| Crystal | Case | Functional | Remark | ΔE_ads (negative means binding) [eV] |
|---|---|---|---|---|
| WCl6 on hydroxylated α-quartz SiO2(0001) with 9.7 geminal (Q2) silanols per nm² | coverage 0.70 per nm², intact | ωB97M-V//r2SCAN+rVV10 | the same calculation in r2SCAN+rVV10 missed its lab check | -0.46 |